dicopper oxide [Pn-3m], Cu-site vacancy, net spin 1 μB at charge 0 and 0 μB at charge -1, in a metastable form at charge 0; DD-r2SCAN; mass-weighted displacement ΔQ between the charge states (0/-1) 1.46 amu^½ Å; largest displacement of an atom between the charge states (0/-1) 0.10 Å
initially clean TiN(100) with 16.8 H atoms added per nm², recoil ejection of NH3 from the surface, kick along the outward normal to the group NH3 as a whole, which has 1 N-Ti bond to the surface and whose N lies 0.49 Å below the highest atom, 0.71 nm² cell at 0 K; DFT-r2SCAN; length of its N-Ti bond to the surface (before the kick) 2.21 Å; mean N-H bond length within the group (before the kick) 1.02 Å; total Bader charge of the group (before the kick) 0.05 e; Bader charge of the kicked N (before the kick) -1.36 e; mean Bader charge of the Ti bonded to it (before the kick) 1.76 e
amorphous In-Zn oxide (In:Zn = 5:1), In atom (bonded to 6 O at 2.03 to 2.33 Å), defect-free, quenched sample 7; HSE06 on r2SCAN geometries (remark: such values missed their lab check, which had only other elements; a learned potential made the glass; the sign means little, as η is near 1); quadrupole coupling C_Q of ¹¹⁵In 233 MHz
amorphous In-Ga-Zn-O (In:Ga:Zn = 2:1:3), 17 O atoms (those within 4 Å of the defect) at an O vacancy holding two H (charge 0; as two H on metals; the missing O was bonded to 1 Ga and 3 Zn; nearest metals Zn at 1.9 Å, Zn at 2.0 Å, Zn at 2.5 Å, Ga at 3.2 Å and Zn at 3.3 Å); DFT-r2SCAN (remark: not checked against measurements; a learned potential made the glass); mean initial-state O 1s binding-energy shift (relative to the same atoms without the defect) -0.01 eV
a-GeSe2, reaction Se-Se + H2S → Se-SH + H-Se of one molecule with one Se-Se bond, at one 2.35 Å bond picked as typical, with the attacked Se bonded to 1 Se and 1 Ge, and the leaving Se to 1 Se and 1 Ge at an angle of 94° to the bond, in the product; r2SCAN+rVV10 (remark: a learned potential made the glass); distance from the attacked Se to the leaving Se 3.73 Å; distance from the attacked Se to the molecule's S 2.19 Å; distance from the molecule's S to the transferred H 3.09 Å; distance from the leaving Se to the transferred H 1.48 Å
wurtzite GaN [P63mc], S on N's site next to interstitial N, in its lowest form at each charge; DFT-HSE06 (remark: the pair may not be bound; not checked against measurements); transition level above the valence band top at a hydrostatic volume change of -1.5% (+1/0) 1.075 eV; transition level above the valence band top at a hydrostatic volume change of +1.5% (+1/0) 1.081 eV; transition level above the valence band top at -2% biaxial strain in the (001) plane (+1/0) 1.040 eV; transition level above the valence band top at +2% biaxial strain in the (001) plane (+1/0) 0.989 eV; transition level above the valence band top at -1% strain under uniaxial stress along [100] in the most favourable orientation (+1/0) 1.023 eV; transition level above the valence band top at +1% strain under uniaxial stress along [100] in the most favourable orientation (+1/0) 1.080 eV
amorphous In-Ga-Zn-O (In:Ga:Zn = 4:1:1), O atom (bonded to 4 In; 3.85 Å from the defect) at interstitial H (charge -1; as H on metal; nearest metals Ga at 1.6 Å, In at 2.8 Å, In at 3.1 Å, In at 3.3 Å and Ga at 3.3 Å); DFT-r2SCAN (remark: not checked against measurements; a learned potential made the glass; usually not the lowest form at this charge; without the cell's charged background, about 0.2 eV higher per unit of positive charge; with the core hole its sign may differ); initial-state O 1s binding-energy shift (relative to its element's mean in the defect-free film) -0.25 eV; initial-state O 1s binding-energy shift (relative to the same atom without the defect) 0.01 eV
HfO2 (amorphous, 6.7 surface OH per nm²), Al atom (bonded to H and 2 C, and to O of the surface) of intact adsorbed AlHMe2, coverage 0.84 per nm²; HSE06 ΔSCF on r2SCAN+rVV10 geometries (remark: its lab check passed, but had no case like this; one small patch, and a learned potential made the glass; its calibration, in a metal, may not carry over); core-level Al 2p3/2 binding energy (from the vacuum level of the adsorbate-free surface, calibrated to one measured line) 76.97 eV
Si0.5Ge0.5(100) p(2×2) buckled-dimer surface with 19.6 O atoms nm⁻² adsorbed on the initially clean surface, removal of one surface atom as Ge(g), 1.23 nm² cell; HSE06//r2SCAN+rVV10 (remark: not checked against measurements; a rebuilt layer, which a real surface needn't reach; an upper bound; one random arrangement of the alloy); removal energy (at the easiest site found, with any ligands taken from the surface) 3.81 eV
hexagonal lanthanum(III) oxide [P-3m1], N–H complex (N_O–H_i), charge +1, spin 1/2, on the O site with 6 La at a mean 2.73 Å, about C1 symmetry, nucleus: La with 6 O at 2.32 to 2.76 Å and 1 N at 2.80 Å, 2.8 Å from the atom with the most spin; PBEsol on HSE06 geometries (remark: this charge is never the stable one; another electronic state than HSE06's); net spin on the atom (in its Voronoi cell) 0.014 electrons
Ge(100)-(2×1) slab with one OH at the same end of every dimer in a row and one H at the opposite end, O atom (bonded to 2 Ge of the surface) of reacted O3 (split into O (on Ge) and O2 (on Ge)), coverage 0.78 per nm²; PBEsol ΔSCF on r2SCAN+rVV10 geometries (remark: other products may be lower); core-level O 1s binding energy (from the vacuum level of the adsorbate-free surface, calibrated to one measured line) 535.09 eV
chlorinated α-Al2O3(0001), with 5.1 terminal Cl and 5.1 bridging OH per nm², recoil ejection of Cl from the surface, kick along the outward normal to the Cl atom, which has 1 Cl-Al bond to the surface and is outermost, 1.37 nm² cell at 0 K, one trajectory after a recoil of 6.463 eV; r2SCAN molecular dynamics; rise of the Cl (at 8.8 fs) 0.50 Å; rise of the Cl (at 19.3 fs) 1.02 Å; rise of the Cl (at 31.3 fs) 1.51 Å; rise of the Cl (at 47.8 fs) 2.03 Å; rise of the Cl (at 67.3 fs) 2.53 Å
S diffusion along the Σ9 (114)[1-10] STGB in fcc Rh; DFT-PBEsol (remark: the same calculation in r2SCAN missed its lab check); energy of the substitutional S above the most stable state of S there 0.00 eV; energy of the pair of substitutional S and a vacancy on Rh sites above the most stable state of S there 0.87 eV; energy of the S interstitial or interstitialcy above the most stable state of S there 0.13 eV
a (001) superlattice of perovskite BaTiO3 and BaSnO3, 2 and 2 cation planes in turn, stress-free, space group Amm2, pseudocubic axes a ≤ b; DFT-PBEsol (remark: the same calculation in r2SCAN+rVV10 missed its lab check; its symmetry isn't settled); soft-mode frequency along a 128 cm-1; soft-mode frequency along b 128 cm-1; soft-mode frequency along c 137 cm-1; soft-mode share of the ionic permittivity along a 0.10; soft-mode share of the ionic permittivity along b 0.10; soft-mode share of the ionic permittivity along c 0.26
antipolar o-Hf0.5Zr0.5O2 (Pbca) with 6.25% of cation sites occupied by Y and 3.12% by W, stress-free, one quasi-random Zr15Hf14Y2WO64 cell; DFT (LDA) (remark: not checked against measurements); energy relative to the polar Pca21 phase -16.0 meV per formula unit
CH3 adsorbed on Al-terminated γ-TiAl(110) precovered with 10.2 CH3 per nm², 1.37 nm² cell; rev-vdW-DF2 (remark: the surface itself rearranges; the layer rearranges into a lower form than its reference; the layer has a lower arrangement that the search missed; may include a further rebuilding of the surface); net Bader charge on the adsorbate -0.70 e; work function change on adsorption 0.06 eV; highest harmonic wavenumber of the adsorbate 3033 cm-1